crystal; space group; case; theory; result
tetragonal HfNi2Al5; I4/mmm; biaxially strained by -3% in the (001) plane; GGA-PBEsol; "mean density of states in a window of roughly ±0.2 eV centred on EF 0.269 states/eV per atom; E_strain 21.77 meV per atom; direction-averaged in-plane stress σip (positive for tension) -8.561 GPa"
SrCd3Ga2; P6/mmm; on the lattice of SrAg3Ga2; LDA; mean density of states in a window of roughly ±0.2 eV centred on EF 0.280 states/eV per atom
CaRhAs; P42/mmc; -; TPSS; mean density of states in a window of roughly ±0.2 eV centred on EF 0.686 states/eV per atom
monoclinic PtPdSi2; P21/m; biaxially strained by -3% in the (100) plane; r²SCAN; "mean density of states in a window of roughly ±0.2 eV centred on EF 0.239 states/eV per atom; E_strain 25.54 meV per atom; direction-averaged in-plane stress σip (positive for tension) -8.884 GPa"